{"compound": "Ca₂CuZn₂P₃", "space_group": "No. 194", "system": "chromium-for-zinc substitution", "method": "DD-RSH-CAM", "(0/−1) thermodynamic transition level above the valence band edge [eV]": 0.19, "(0/−1) thermodynamic transition level below the conduction band edge [eV]": 0.75}
{"compound": "BaAgP₃O₉", "space_group": "No. 19", "system": "carbon-for-oxygen substitution, site at 0.08 0.4 0.77, multiplicity 4, Wyckoff letter a", "method": "HSE06 hybrid DFT", "remark": "further charges may be stable", "(0/−1) thermodynamic transition level above the valence band edge [eV]": 1.64}
{"compound": "Ca₅Bi₃F", "space_group": "No. 140", "system": "bismuth vacancy defect, site multiplicity 8, Wyckoff letter h, frac. coords 0.34 0.84 0", "method": "DD-RSH-CAM", "remark": "further charges may be stable", "(+2/+1) thermodynamic transition level above the valence band edge [eV]": 0.05, "(+2/+1) thermodynamic transition level below the conduction band edge [eV]": 0.37, "(+1/0) thermodynamic transition level above the valence band edge [eV]": 0.42, "(+1/0) thermodynamic transition level below the conduction band edge [eV]": 0.00}
{"compound": "Si", "system": "substitutional yttrium atom", "method": "HSE06 hybrid DFT", "(+1/0) thermodynamic transition level above the valence band edge [eV]": 0.34, "(+1/0) thermodynamic transition level below the conduction band edge [eV]": 0.81, "(0/−1) thermodynamic transition level above the valence band edge [eV]": 0.52, "(0/−1) thermodynamic transition level below the conduction band edge [eV]": 0.63}
{"compound": "monoclinic HfO₂", "space_group": "No. 14", "system": "oxygen self-interstitial complexed with a hydrogen interstitial defect", "method": "HSE06 hybrid DFT", "(+3/+1) thermodynamic transition level above the valence band edge [eV]": 0.67, "(+3/+1) thermodynamic transition level below the conduction band edge [eV]": 5.05}
{"compound": "Ba3ZnON2", "space_group": "P4/mmm", "system": "interstitial H", "method": "r²SCAN with HSE06 band edges", "(+1/0) thermodynamic transition level above the valence band edge [eV]": 1.29, "(+1/0) thermodynamic transition level below the conduction band edge [eV]": 0.00}
{"compound": "alpha-quartz GeO2", "space_group": "P3121", "system": "P on Ge's site next to interstitial H", "method": "PBE0", "remark": "the host may rearrange around P_Ge–H_i(0)", "(+2/0) thermodynamic transition level above the valence band edge [eV]": 4.33}
{"compound": "BaSr₂GaO₄F", "space_group": "No. 140", "system": "gallium vacancy defect", "method": "HSE06 hybrid DFT", "remark": "further charges may be stable", "(+1/−1) thermodynamic transition level above the valence band edge [eV]": 1.82, "(+1/−1) thermodynamic transition level below the conduction band edge [eV]": 3.91}
{"compound": "Ag₂GaBO₄", "space_group": "No. 82", "system": "holmium-for-silver substitution, site at 0 0 0, multiplicity 2, Wyckoff letter a", "method": "r²SCAN with HSE06 band edges", "remark": "further charges may be stable; 4f levels left out", "(+1/0) thermodynamic transition level above the valence band edge [eV]": 2.04}
{"compound": "Ag₆W₃O₈(TeO₃)₄", "space_group": "No. 15", "system": "manganese-for-tellurium substitution, Wyckoff position 8f (0.08, 0.36, 0.04)", "method": "r²SCAN with HSE06 band edges", "(+3/+2) thermodynamic transition level above the valence band edge [eV]": 0.33}
{"compound": "tetragonal BaTiO₃", "system": "cobalt-for-titanium substitution", "method": "r²SCAN with HSE06 band edges", "remark": "By its imaginary polar vibration the perfect crystal would distort at 0 K, and these numbers are for the undistorted form", "(0/−1) thermodynamic transition level above the valence band edge [eV]": 1.02, "(0/−1) thermodynamic transition level below the conduction band edge [eV]": 2.29, "(−1/−2) thermodynamic transition level above the valence band edge [eV]": 1.66, "(−1/−2) thermodynamic transition level below the conduction band edge [eV]": 1.65, "(−2/−3) thermodynamic transition level above the valence band edge [eV]": 3.06, "(−2/−3) thermodynamic transition level below the conduction band edge [eV]": 0.25}
{"compound": "GaAl3Sb4", "space_group": "P-43m", "system": "interstitial H", "method": "DD-RSH-CAM", "(+1/−1) thermodynamic transition level above the valence band edge [eV]": 0.62, "(+1/−1) thermodynamic transition level below the conduction band edge [eV]": 0.61}
{"compound": "Cu₃POSe₃", "space_group": "No. 8", "system": "fluorine-for-oxygen substitution", "method": "HSE06 hybrid DFT", "(+1/−1) thermodynamic transition level above the valence band edge [eV]": 0.32, "(+1/−1) thermodynamic transition level below the conduction band edge [eV]": 0.95}
{"compound": "rhombohedral LaAlO₃", "system": "nitrogen-for-oxygen substitution", "method": "r²SCAN with HSE06 band edges", "remark": "further charges may be stable", "(+3/+2) thermodynamic transition level above the valence band edge [eV]": 1.09, "(+3/+2) thermodynamic transition level below the conduction band edge [eV]": 4.22, "(+2/+1) thermodynamic transition level above the valence band edge [eV]": 1.09, "(+2/+1) thermodynamic transition level below the conduction band edge [eV]": 4.22}
{"compound": "ordered AlSb₀.₂₅As₀.₇₅", "space_group": "No. 215", "system": "arsenic vacancy defect", "method": "DD-RSH-CAM", "(+3/+1) thermodynamic transition level above the valence band edge [eV]": 0.12, "(+3/+1) thermodynamic transition level below the conduction band edge [eV]": 1.35, "(+1/−1) thermodynamic transition level above the valence band edge [eV]": 0.75, "(+1/−1) thermodynamic transition level below the conduction band edge [eV]": 0.73}
{"compound": "roterbärite (BiCuPdSe₃)", "system": "selenium vacancy defect, site at 0.23 0.13 0.91, multiplicity 4, Wyckoff letter a", "method": "DD-RSH-CAM", "remark": "further charges may be stable", "(+2/0) thermodynamic transition level above the valence band edge [eV]": 0.27, "(+2/0) thermodynamic transition level below the conduction band edge [eV]": 0.77}
{"compound": "Si₂ON₂", "space_group": "No. 36", "system": "oxygen vacancy defect", "method": "DD-RSH-CAM", "(+2/0) thermodynamic transition level above the valence band edge [eV]": 2.51, "(+2/0) thermodynamic transition level below the conduction band edge [eV]": 5.62, "(0/−1) thermodynamic transition level above the valence band edge [eV]": 6.87, "(0/−1) thermodynamic transition level below the conduction band edge [eV]": 1.26}
{"compound": "4H-SiC", "system": "sodium-for-carbon substitution, 2b site (1/3, 2/3, 0.44)", "method": "HSE06 hybrid DFT", "(+3/+2) thermodynamic transition level above the valence band edge [eV]": 1.15, "(+3/+2) thermodynamic transition level below the conduction band edge [eV]": 1.99}
{"compound": "TiSn₂O₄", "space_group": "No. 135", "system": "niobium-for-titanium substitution", "method": "r²SCAN with HSE06 band edges", "(+1/0) thermodynamic transition level above the valence band edge [eV]": 1.50, "(+1/0) thermodynamic transition level below the conduction band edge [eV]": 0.45, "(0/−1) thermodynamic transition level below the conduction band edge [eV]": 0.24}
{"compound": "ordered W₀.₅Mo₀.₅S₂", "space_group": "No. 38", "system": "molybdenum self-interstitial", "method": "r²SCAN+rVV10 with HSE06 band edges", "remark": "further charges may be stable", "(+2/+1) thermodynamic transition level above the valence band edge [eV]": 0.37}
{"compound": "CuGa2AsSe2", "space_group": "I-4m2", "system": "As on Se's site", "method": "DD-RSH-CAM", "remark": "further charges may be stable", "(0/−1) thermodynamic transition level above the valence band edge [eV]": 0.72, "(0/−1) thermodynamic transition level below the conduction band edge [eV]": 0.47}
{"compound": "Ag₂BeGeSe₄", "space_group": "No. 82", "system": "selenium on the germanium site", "method": "HSE06 hybrid DFT", "(+1/0) thermodynamic transition level above the valence band edge [eV]": 0.34, "(+1/0) thermodynamic transition level below the conduction band edge [eV]": 1.36, "(0/−1) thermodynamic transition level above the valence band edge [eV]": 1.27, "(0/−1) thermodynamic transition level below the conduction band edge [eV]": 0.43, "(−1/−2) thermodynamic transition level above the valence band edge [eV]": 1.51, "(−1/−2) thermodynamic transition level below the conduction band edge [eV]": 0.18}
{"compound": "PbUO₄", "space_group": "No. 57", "system": "lead on the uranium site", "method": "r²SCAN with HSE06 band edges", "(+2/−2) thermodynamic transition level above the valence band edge [eV]": 0.38}
{"compound": "sulvanite-type Cu₃VTe₄", "space_group": "No. 215", "system": "magnesium-for-copper substitution", "method": "r²SCAN+rVV10 with HSE06 band edges", "remark": "further charges may be stable", "(0/−1) thermodynamic transition level above the valence band edge [eV]": 0.69, "(0/−1) thermodynamic transition level below the conduction band edge [eV]": 0.41}